Compound  Method  Grain boundary specific resistivity [fΩ m²]
Σ13(134) grain boundary in copper with oxygen segregated to interstitial site 1  LDA (SIESTA, on a learned potential's structure, single-ζ)  0.56